When the densely packed step exposing a triangular microfacet (step B) on the (111) facet of Co in Fm-3m (vicinal model: unreconstructed (775), single-height steps, terrace width = 13.4 Å) is calculated with DFT-PBEsol (remark: such dipoles came out smaller than the few measured ones), the step dipole moment per period (positive if it lowers the work function) is 0.227 D.